Simulation summary

crystal; space group; system; expt.; functional; K0 [GPa]
Sr2AlSbO6; Fm-3m; -; -; r²SCAN; 177
In2SeS2; Pbcn; -; -; GGA-PBEsol; 73
SnAsBr; I4_1/a; -; -; r²SCAN+rVV10; 18
Dy10TiSi9O34; Cm; -; -; r²SCAN; 146
ordered Zr0.5Ti0.5N; P6_3/mmc; -; -; r²SCAN; 275
Na3SF; Pm-3m; -; -; r²SCAN; 41
P15S2; P-1; -; -; r²SCAN+rVV10; 30
LaZr2N3; P-3m1; -; -; r²SCAN; 205
Hf7B10N2; P-6m2; -; -; GGA-PBEsol; 266
NaTi2TaN4; P63/mmc; no spin; -; r²SCAN; 196
Ti3W3Re3Pd; P4/mmm; -; -; r²SCAN; 256
Ag3Co3MnO8; P2/m; -; -; r²SCAN+U+rVV10; 124
ZnInAl4As5Te; Pc; -; -; r²SCAN; 67
Sm4Be2Al2O11; C2; -; -; r²SCAN; 179
PbHfO3; R3c; -; PbHfO3 (orthorhombic perovskite, Pbam): bulk modulus 142 GPa; r²SCAN+rVV10; 118
CaAg2GeSe4; I-42m; -; -; r²SCAN; 44
Mn2ScNbO6; R3; -; -; r²SCAN+U; 173
Nb2CuZn2Al; C2/m; -; -; GGA-PBEsol; 166
KGeTaO5; P2_1/c; -; -; r²SCAN; 72
U2Ni9Al; Immm; -; -; GGA-PBEsol; 188
Ra3Hf8N12; P-3m1; -; -; r²SCAN; 154
MoSeI; F-43m; -; -; r²SCAN+rVV10; 56
AgGaGe2O6; C2/c; -; -; r²SCAN; 124
K2TiO3; Cmcm; -; -; r²SCAN+rVV10; 65
ScMoGa6; Cmmm; -; -; r²SCAN; 117
Ti2TaN3; C2/m; -; -; r²SCAN; 310
Ti4C3N; R-3m; -; -; DFT-LDA; 292
orthorhombic SrSnO3; Pnma; -; -; r²SCAN; 162
HgZn6O7; R3; -; -; r²SCAN+rVV10; 144
PbO2; P63mc; -; PbO2 (P42/mnm): bulk modulus 170 GPa; r²SCAN+rVV10; 69
Sc4Ta2C5; P-3m1; -; -; r²SCAN; 166
Sc3Os2Si3; Cmcm; -; -; r²SCAN; 147